Simulation summary

Q: What does MACE-MPA-0 (machine-learned potential) give for WTaAs2 (Imm2)?
A: The bulk modulus is 209 GPa.

Q: What does HSE06+D3(BJ) give for Bi2Sr3S4Te2 (R-3m)?
A: The bulk modulus is 49 GPa.

Task: estimate the DFT-PBEsol result for V2TiCN2 (I4/mmm).
Answer: bulk modulus 315 GPa

Task: estimate the DFT-PBEsol result for Mo2Cu2O7 (P-1).
Answer: bulk modulus 61 GPa

Q: What does PET-OMAD-S (machine-learned potential) give for zinc aluminum telluride (ZnAl2Te4) (P-42m)?
A: The bulk modulus is 36 GPa.

Task: estimate the DFT-PBEsol result for FeV2Ti (Immm).
Answer: bulk modulus 203 GPa

Q: What does DFT-PBEsol give for FeBe4Ge (F-43m)?
A: The bulk modulus is 155 GPa.

Q: What does rVV10 give for C4H5PO4S (P-1)?
A: The bulk modulus is 11 GPa.

Task: estimate the SevenNet-l3i5+D3(BJ) (machine-learned potential) result for Sr4PSbICl (P1).
Answer: bulk modulus 28 GPa

Q: What does EAM (force field) give for FeCu7 (I4/mmm)?
A: The bulk modulus is 137 GPa.

Q: What does MACE-MPA-0 (machine-learned potential) give for Cd2Pd4Mg3 (P-3m1)?
A: The bulk modulus is 80 GPa.

Q: What does DFT-PBEsol give for CoRhAl (P3m1)?
A: The bulk modulus is 182 GPa.